amorphous In-Zn oxide (In:Zn = 1:1), nearest metal to an H on metal at an O vacancy holding two H (charge +2); HSE06 ΔSCF on r²SCAN geometries (remark: not checked against measurements; a learned potential made the glass; some sites include a lasting rearrangement of the glass); 1σ of the In 3d CLS (N = 4 sites with In as that atom): 0.24 eV
alpha-quartz SiO2 in P3221, vacancy of O next to a vacancy of O, net spin 0 μB at charge +2 and 1 μB at charge +1; HSE (remark: one charge is never the lowest (negative U); an unsure charge correction; the carrier changes its orbital on the way; such barriers missed their lab check, and real ones can be far lower); classical barrier for hole capture at charge state +1 (configuration-coordinate diagram): 0.90 eV; Marcus-theory energy barrier to hole capture, initial charge +1: 0.51 eV
the reaction CH3CH2I* → C2H5* + I* on Rh(111) precovered with 1.9 (EtCp) per nm², 1.57 nm² cell; rev-vdW-DF2; C-I bond length in the transition state (breaking bond): 2.87 Å; TS imaginary mode frequency with a frozen slab (absolute value): 281 cm⁻¹; net Bader charge of the adsorbate at the transition state: -0.06 e; ZPE difference between transition state and initial state: -0.09 eV
a single Ti adatom at a B step (with a triangular microfacet) of Mg(0001); transition-state theory on r²SCAN+rVV10 (remark: this method missed its lab check on barriers; the adatom is metastable, as it's lower once it enters or rearranges the surface); hopping rate per path for step descent at 25 °C: 670 s⁻¹; hopping rate per path for step descent at 100 °C: 58000 s⁻¹; hopping rate per path for step descent at 250 °C: 9.2e+06 s⁻¹; hopping rate per path for step descent at 400 °C: 1.5e+08 s⁻¹
amorphous SiO_x (x = 1.75) in a supercell of composition Si40O70, reaction Si-Si + HCl → Si-Cl + H-Si of one molecule with one Si-Si bond, scission of a representative 2.29 Å Si–Si bond, attacked end attached to 3 O and 1 Si, leaving end to 3 O and 1 Si at 108°, 109° and 111° relative to the scissile bond; r²SCAN+rVV10 (remark: the glass is a bond-switching model; other bonds change too); ZPE of the transition state minus that of the free gas and the empty glass: 0.06 eV
bare Ir(111) surface, ordered monolayer of the thiol C10H5F17S (R-SH → RS* + ½ H2, R = 1H,1H,2H,2H-perfluorodecyl), packing density 2.62 molecules/nm², 1 per supercell; optB88-vdW on rev-vdW-DF2 geometries (remark: not checked against measurements; noisy by about 0.05 eV); work function of the unfunctionalized surface: 5.78 eV
alpha-Al2O3, Hf_Al-V_Al complex, charge -3, spin 1/2, about C1 symmetry, nucleus: Al with 6 O at 1.81 to 2.00 Å, 3.42 Å from the atom with the most spin; HSE (remark: the sign means little, as η is near 1); e²qQ/h of ²⁷Al: 3.37 MHz; asymmetry parameter of the electric-field-gradient (EFG) tensor: 0.99
4H-SiC(0001) surface with each topmost Si atom terminated by one H atom, etch step (*C)3Si• + CH3F(g) → (*C)3SiF + CH3(g) (the dangling bond taking F from CH3F), lateral cell size: 0.98 nm²; HSE06-D3(BJ)//r²SCAN+rVV10 (remark: this method missed its lab check on barriers; a barrierless path may exist; on the hexagonally stacked one of this polytype's two terraces; semilocal DFT tends to lower or remove radicals' barriers); barrier height ΔE‡ above the adsorbed pre-reaction complex: 0.73 eV; transition-state energy relative to the separated reactants: 0.60 eV; ΔE‡_rev (adsorbed products → TS): 2.41 eV
hydroxylated monoclinic HfO2(-111), with 2.3 terminal OH and 2.3 bridging OH per nm², N atom (in C8H19N2OW; bonded to C and W) of the adsorbed product of the step O-W(NtBu)2(NMe2)* + H2O → O-W(NtBu)2(OH)* + HNMe2 (earlier: W(NtBu)2(NMe2)2 binds at O-H and loses NMe2 as HNMe2), coverage 0.76 per nm²; HSE06 ΔSCF on r²SCAN+rVV10 geometries (remark: not checked against measurements; the product may have lower forms); core-level N 1s binding-energy shift (relative to N bonded to C and W in gaseous W(NtBu)2(NMe2)2): 0.63 eV
InAl3As4 in No. 215, B_As, alloy with ordered site occupancies; r²SCAN (remark: the spin is unsure); unpaired electron number in the q = -1 state: 1; unpaired electron number in the q = -2 state: 0.0; μ_B in the PAW sphere at defect charge state q = -1: 0.19 Bohr magnetons
amorphous multicomponent oxide with In, Ga and Zn cations in a mole ratio of 2:1:3, Zn atom (bonded to 5 O; 2.55 Å from the defect) at interstitial H (charge -1; as H on metal; nearest metals In at 1.9 Å, In at 2.5 Å, In at 2.5 Å, Zn at 2.5 Å and Ga at 2.7 Å); HSE06 on r²SCAN geometries (remark: such values missed their lab check; a learned potential made the glass; usually not the lowest form at this charge); ⁶⁷Zn quadrupole coupling constant (C_Q): -28.5 MHz
reaction ZrCp2Cl2* + AlH3* → ZrCp2Cl* + AlH3Cl* on Al-terminated D023-ZrAl3(110); optB88-vdW//rev-vdW-DF2 (remark: the same calculation in rev-vdW-DF2 missed its lab check); activation energy relative to the separately adsorbed reactants: 0.63 eV
amorphous In-Ga-O with In:Ga = 1:2, O atom (bonded to 2 In and 2 Ga at 2.00 to 2.28 Å), undefected host, quenched structure no. 4; LAK on r²SCAN geometries (remark: such values missed their lab check; a learned potential made the glass); C_Q(¹⁷O): 2.57 MHz
Si, Pt_Si-Sb_Si complex, charge 0, spin 1/2, about Cs symmetry, nucleus: Si with 1 Pt at 2.30 Å and 3 Si at 2.32 to 2.41 Å, 2.3 Å from the atom with the most spin, mean of 2 alike; HSE; Voronoi spin population of the atom: 0.056 electrons; s contribution to the site's PAW-sphere spin magnetisation: 0.002 electrons; Np↑ − Np↓ in the atom's PAW sphere: 0.011 electrons; d contribution to the site's PAW-sphere spin magnetisation: 0.005 electrons
monolayer GaSe-type AlSe on a polar monolayer of CuInP2Se6, √3×√3 on 1×1 cells, rotated by 30°, the polar layer strained to fit, the polar layer's dipole away from GaSe-type AlSe, which lies on its side without the Cu; r²SCAN+rVV10 (remark: not checked against measurements); interlayer binding energy per unit area: 14.78 meV/Å^2; d_int (distance between the layers' facing atomic planes): 3.350 Å; V(top vacuum) − V(bottom vacuum): -0.329 V; electron transfer from the polar layer to GaSe-type AlSe: -0.88 ×10¹² cm⁻²
wurtzite GaN in P63mc, Be on Ga's site next to a vacancy of Ga, charge -2, spin 1, about C1 symmetry, nucleus: N with 1 Be at 1.76 Å and 2 Ga at 1.92 to 1.93 Å, with the most spin; HSE; smallest-magnitude principal value of the ¹⁴N hyperfine tensor: -3.48 MHz; ¹⁴N A-tensor eigenvalue of intermediate magnitude: -3.87 MHz; A(¹⁴N) principal value (largest in magnitude): 55.3 MHz; core-polarization contribution to the ¹⁴N isotropic hyperfine coupling constant: -20.0 MHz